Computed values

Compound  Symmetry  System  Method  Remark  Result  measured
monoclinic HfO2  P21/c  interstitial Ta, charge -2, spin 1/2, about C1 symmetry, nucleus: Hf with 7 O at 2.03 to 2.28 Å, 4.32 Å from the atom with the most spin  r2SCAN on HSE06 geometries  this charge is never the stable one  site spin magnetisation (Voronoi-cell integration) 0.002 electrons  -
elementary step CH₃N(C)CHCN(C)CH₃* + * → CH₃N(C)CHC* + CH₃NC* on Co(0001)  -  -  harmonic transition-state theory on rev-vdW-DF2  this method missed its lab check on barriers  lg(k_fwd/s⁻¹) at 200 °C 6.6; lg(k_fwd/s⁻¹) at 300 °C 7.7; lg(k_fwd/s⁻¹) at 400 °C 8.5; 300 °C reverse rate constant per site at unit coverages, log10(k/s⁻¹) 3.7  -
non-crystalline InGaZnO₄  -  O atom (bonded to 1 Ga and 2 Zn; 3.58 Å from the defect) at interstitial H (charge +1; as a hydroxyl; nearest metals Zn at 2.3 Å, Zn at 2.5 Å, In at 2.5 Å, In at 2.6 Å and In at 2.8 Å)  HSE06 on r2SCAN geometries  such values missed their lab check; a learned potential made the glass  C_Q (e²qQ/h) of ¹⁷O 4.75 MHz  -
pristine RuAl(110)  -  C atom (bonded to H and 2 C, and to Ru of the surface) of intact adsorbed NiCp2, surface coverage 1.00 nm⁻²  r2SCAN ΔSCF on r2SCAN+rVV10 geometries  its lab check passed, but had no case like this; partly dissociated, with a bond stretched by over 18%  C 1s binding energy (referenced to the Fermi level, calibrated to one measured line) 283.91 eV  -
H₂_ads → 2 H_ads on Mo(110) ((CH₃)₃CN precoverage = 1.7 nm⁻²)  -  periodic surface cell of 1.75 square nanometres  RPBE//rev-vdW-DF2  not checked against measurements  energy of reaction with all species adsorbed separately -1.08 eV  -
pristine TiN(100)  -  surface Ti atom (bonded to 5 N, and to N of the adsorbate; 0.1 Å below the adsorbate-free surface's top heavy atom) beside intact adsorbed NH3, surface coverage 0.86 nm⁻²  RPBE ΔSCF on r2SCAN+rVV10 geometries  its lab check passed, but had no case like this; its calibration, in a metal, may not carry over  Ti 2p3/2 binding energy (referenced to the Fermi level, calibrated to one measured line) 454.87 eV  -
transition state of the gas-phase oxidative addition MoCp2 + SiH2Cl2 → MoH(SiHCl2)Cp2  -  triplet channel  ωB97X-D3(BJ)  -  Si···H separation in the bond undergoing cleavage 1.64 Å; Mayer bond order (MBO) of the Si–H bond being broken 0.55; forming Mo–Si bond length 2.52 Å; MBO of the forming Mo–Si bond 0.69; forming Mo–H bond length 1.98 Å; MBO of the forming Mo–H bond 0.36  -
SiH₂N(C(CH₃)(NCH(CH₃)₂))(CH(CH₃)₂) adsorbed on the mixed Co/Si termination of CoSi₂(110)  -  -  r2SCAN+rVV10//rev-vdW-DF2  the same calculation in rev-vdW-DF2 missed its lab check  formation energy referenced to gas-phase CH₄, NH₃, SiH₄ and H₂ 5.09 eV  -
gas-phase reaction ReCp(CO)2(SMe2) → ReCp(CO)(SMe2) + CO  -  -  a collision-limit estimate on r2SCAN-D4//PBE0-D3(BJ)  not checked against measurements  common logarithm of an upper bound on the high-pressure-limit rate constant in s⁻¹ at 200 °C -14.6; common logarithm of an upper bound on the high-pressure-limit rate constant in s⁻¹ at 300 °C -8.8; common logarithm of an upper bound on the high-pressure-limit rate constant in s⁻¹ at 400 °C -4.8  -
CaO  -  -  HSE06 on r2SCAN+rVV10 geometries  -  calculated electronic band gap 5.3 eV  band gap 7.0 eV
pristine NiAl(110)  -  Br atom (bonded to Al and 2 Ni of the surface; one of 2 alike) of reacted Br2 (split into 2 × Br (on Al and Ni)), surface coverage 1.08 nm⁻²  RPBE ΔSCF on r2SCAN+rVV10 geometries  not checked against measurements; other products may be lower  ΔE_B(Br 3d5/2) vs. Br bonded to Br in Br₂(g), Φ of the adsorbate-free surface added -3.44 eV  -
O2 adsorbed on a free sheet of graphene  -  coverage 0.77 per nm², intact  r2SCAN+rVV10  not checked against measurements  energy of adsorption, negative when adsorption is favorable -0.12 eV  -
gaseous YCl3(py)  -  py: pyridine  PBE0-D3(BJ)  -  closest Y-Cl separation between the central atom and its ligands 2.455 Å; longest Y–Cl coordination distance at the Y center 2.469 Å; coordination bond length Y-N, central atom to ligand 2.395 Å; IAO partial charge of the central Y atom 1.20 e; net atomic charge of the central yttrium atom by Bader partitioning 2.14 e  -
CuAu-I ordered InGaAs₂  P-4m2  V_{As}–Hᵢ, In and Ga in alternate (001) planes (the real alloy is mostly random), charge +2, atom: In with 1 H at 2.02 Å and 3 As at 2.61 to 2.66 Å, 2.0 Å from the defect  HSE06 ΔSCF on r2SCAN geometries  such values missed their lab check, which had only other elements; one k-point can split like atoms by about 0.3 eV  In 3d core-level binding energy shift from the defect-free crystal 0.73 eV  -
anatase TiO₂  -  Mn_{Ti} center  DD-RSH-CAM  this method missed its lab check on levels  luminescence band width at 300 K for capture of an electron by the defect with charge 0 0.82 eV  -
a-InGaZnO (In:Ga:Zn = 5:1:3)  -  O atom (bonded to 2 In and 1 Zn; 2.81 Å from the defect) at interstitial H (charge -1; as H on metal; nearest metals In at 2.0 Å, In at 2.0 Å, Zn at 2.4 Å, Zn at 2.8 Å and In at 3.6 Å)  r2SCAN  such values missed their lab check; a learned potential made the glass; usually not the lowest form at this charge  C_Q (e²qQ/h) of ¹⁷O 5.81 MHz; electric field gradient asymmetry parameter 0.67  -
hydroxylated ZrO₂(-111) in the monoclinic phase, with 4.5 bridging OH/nm²  -  reaction O-H* + HfCl4 → O-HfCl3* + HCl at a full inhibitor layer of butylphosphonic acid (bound by BuPO3H2 + OH* → PC4H10O3* + H2O; 4.5 per nm²), less one molecule per cell,, 1.33 nm² periodic slab model  ωB97M-V//r2SCAN+rVV10  not checked against measurements; from a constrained structure, not a true saddle; the reference layer relaxed to a lower form; the true top may be higher  E_TS relative to the separated reactants -0.09 eV; activation barrier relative to the adsorbed state 0.43 eV; change in transition-state energy due to the inhibitor (inhibited − uninhibited, most favorable site on each) 2.32 eV  -
diamond cubic Si  Fd-3m  Mg on Si's site, charge -1, spin 1/2, about C3v symmetry, nucleus: Si with 4 Si at 2.35 to 2.36 Å, 3.65 Å from the atom with the most spin, mean of 3 alike  PBEsol on HSE06 geometries  -  site spin magnetisation (Voronoi-cell integration) 0.032 electrons  -
surface reaction BH₃_ads → BH₂_ads + H_ads on single-crystal Rh(211)  -  -  RPBE//rev-vdW-DF2  -  E_a from the adsorbed reactant 0.15 eV; E_a,app (from the gas-phase reactant) -2.00 eV  -
bare Ru(0001)  -  reaction Mo(cht)(CO)3 → Mo(cht)(CO)2* + CO* (Mo(cht)(CO)3 = tricarbonyl(cycloheptatriene)molybdenum), 1.01 nm² cell  optB88-vdW//r2SCAN+rVV10  r2SCAN+rVV10 missed its lab check on barriers; a higher saddle may lie on the way; a lower path may exist; the adsorbed molecule has a nearly broken bond  activation barrier relative to the adsorbed state 0.60 eV  -
Pd5InAs  P4/mmm  r2SCAN structure  HSE06 + Boltzmann transport with a constant mean free path  the same calculation in r2SCAN missed its lab check; a component's sign depends on the scattering that is assumed  ordinary R_H at 295 K (H ∥ a, low-field limit, negative if electron-like) -2.87 ×10⁻¹⁰ m³/C; ordinary Hall resistivity per unit field ρ_H/B at 295 K for weak B along c (negative for electron-like conduction) 4.35 ×10⁻¹⁰ m³/C; orientationally averaged weak-field ordinary Hall coefficient at 295 K -0.460 ×10⁻¹⁰ m³/C  -
the reaction Mo((CH3)3CN)(N(CH3)2)2* → Mo(N(CH3)2)2* + (CH3)3CN* on Si-terminated Mo3Si(110)  -  -  harmonic transition-state theory on RPBE//rev-vdW-DF2  -  lg(k_fwd/s⁻¹) at 200 °C -1.1; lg(k_fwd/s⁻¹) at 300 °C 1.3; lg(k_fwd/s⁻¹) at 400 °C 3.0; 300 °C reverse rate constant per site at unit coverages, log10(k/s⁻¹) -2.9  -
gaseous TiCl4(OMe2)  -  name: tetrachloro(dimethyl ether)titanium  ωB97X-D3(BJ)  -  Hirshfeld atomic charge of Ti 0.39 e; lowest Hirshfeld partial charge on any Cl atom -0.16 e; highest Hirshfeld charge on any Cl atom -0.14 e; Hirshfeld charge on the dimethyl ether ligand 0.18 e  -
adsorbed N atom on the bare (111) surface of iridium  -  coverage of 0.98 nm⁻²  r2SCAN+rVV10  -  closest bonding distance of adsorbate N to surface Ir 1.94 Å  -
orthorhombic YRhGe  Pnma  r2SCAN-relaxed structure, b < a < c  HSE06 + Boltzmann transport with a constant mean free path  not checked against measurements  Δρ_⊥/ρ_0 (orbital, averaged over three axes, Bλ = 100 T·nm) 0.60 %; Δρ_⊥/ρ_0 (orbital, averaged over three axes, Bλ = 1000 T·nm) 24 %; relative resistivity change from orbital motion in a longitudinal magnetic field, averaged over three axes at Bℓ = 100 T nm 0.30 %; relative resistivity change from orbital motion in a longitudinal magnetic field, averaged over three axes at Bℓ = 1000 T nm 11 %  -
polar orthorhombic (Pca21) HfO2 with In on 6.25% of the cation sites and compensating vacancies on 1.56% of the O sites  -  (001) film at 0% biaxial strain, one quasi-random Hf30In2O63 cell  LDA  not checked against measurements  mean static dielectric constant at fixed strain 20.8; clamped out-of-plane dielectric constant of the film (static) 21.3; average ion-clamped dielectric constant ε_∞ 5.12; ε_a at fixed strain (static, long axis) 18.6; clamped static relative permittivity along b 22.6; polar-axis (c) static dielectric constant, strain-clamped 21.3  -
gaseous PbCl⁺  -  singlet, cation of: lead monochloride  ωB97X-D3(BJ)  -  Pb–Cl separation 2.336 Å  -
dissociative ionization of gas-phase CCl₃Br by electron impact to give CCl₂Br⁺ + Cl + 2e⁻  -  -  PBE0-D3(BJ)//ωB97X-D3(BJ)  -  minimum energy thermochemically required for the reaction at 0 K 10.76 eV  -
quartz (SiO₂)  P3₂21  Nᵢ center, net magnetization 1 μB (q = -2), 0 μB (q = -3), metastable geometry for q = -2  HISS  one charge is never the lowest (negative U); an unsure charge correction; one vibration describes it poorly; such values missed their lab check  Huang–Rhys S of the final charge state -2 after a vertical transition at the geometry of charge state -3 56; ħω_eff, charge state q = -2, along the -2/-3 configuration coordinate 32 meV; Huang–Rhys S of the final charge state -3 after a vertical transition at the geometry of charge state -2 100; ħω_eff, charge state q = -3, along the -2/-3 configuration coordinate 23 meV; emission linewidth at 0 K for hole capture by the -3 charge state 0.56 eV  -
methyl-terminated OSG (SiCOH) with Me/Si ≈ 0.33 (Si₃₀C₁₀O₅₅H₃₀ cell)  -  reaction Si-O + NH3 → Si-NH2 + H-O of one molecule with one Si-O bond, lowest identified by screening such bonds  r2SCAN on r2SCAN+rVV10 geometries  barely checked against measurements; the glass is a bond-switching model; probably about 0.2 eV too low, to judge by coupled cluster on molecules  ΔE‡ (relative to the separated gas molecule and glass) 0.77 eV  -
gaseous Hf(OMe)3(SMe)⁻  -  doublet, anion of: (methanethiolato)trimethoxohafnium  ωB97X-D3(BJ)  the ion is at best metastable  Hirshfeld atomic charge of Hf 0.43 e; lowest charge on any coordinated methoxy group from Hirshfeld population analysis -0.35 e; highest Hirshfeld charge on a methoxy ligand -0.34 e; Hirshfeld charge on the methanethiolato ligand -0.39 e; Hirshfeld atomic spin population of hafnium 0.84; lowest net spin population on one methoxy moiety from Hirshfeld partitioning 0.03  -
ZnO  -  RTA, 300 K  PBEsol (partly with r2SCAN force constants) + Boltzmann transport (3- and 4-phonon and isotope scattering)  -  phonon frequency at 10% thermal conductivity accumulation 0.85 THz; phonon frequency at 50% thermal conductivity accumulation 2.1 THz; phonon frequency at 90% thermal conductivity accumulation 4.7 THz  -